Simulation summary

compound & symmetry & system & functional & result \\
\hline
hexagonal BaTiHO$_2$ & - & - & r2SCAN meta-GGA & energy of formation -2.47 eV per atom \\
orthorhombic Zn$_2$Al$_2$O$_5$ & #26 & - & r2SCAN meta-GGA & density 4.85 g/cm³; energy above competing phases 79 meV/atom; cohesive energy 5.24 eV/atom \\
trigonal Nb$_2$B$_3$S & #164 & - & r2SCAN meta-GGA & density 5.85 g/cm³; energy above competing phases 16 meV/atom; cohesive energy 6.62 eV/atom; states at Fermi level 0.30 per eV per atom \\
Hf2TiN4 & Pnma & - & r2SCAN+rVV10 & net moment 0.00 μB per atom \\
MnFe6In4TiO18 & P21212 & (102) surface & r2SCAN+U & surface energy 1.20 J/m² \\
Cr3Si-type Nb$_3$Os & - & - & r2SCAN meta-GGA & bulk modulus 237 GPa \\
tetragonal SrScCoRuAg & #139 & - & r2SCAN meta-GGA & energy of formation -0.04 eV per atom \\
Mn3Zn & P4/mmm & - & r2SCAN meta-GGA & largest atomic moment 3.79 μB; magnetisation 0.76 T; size of the spin polarisation at Fermi level 2 %; lead of parallel spins over the best other order -168 meV per magnetic atom \\
monoclinic CrV$_2$O$_6$ & #4 & - & r2SCAN+U & energy of formation -2.37 eV per atom \\
hexagonal TiMnAs & #189 & double counting: fixed, bands: r2scan, kelvin: 600 & r2SCAN+DMFT at 600 K with a fixed double counting, paramagnetic & paramagnet's gap by DMFT 0.0 eV; lasting local moment by DMFT 1.10 μB; instantaneous local moment by DMFT 2.24 μB \\
tetragonal ScV$_6$O$_8$ & #121 & - & r2SCAN meta-GGA & net moment 0.00 μB per atom \\
V3CrGa2N2 & P3m1 & (10-11) surface & r2SCAN meta-GGA & surface energy 1.76 J/m² \\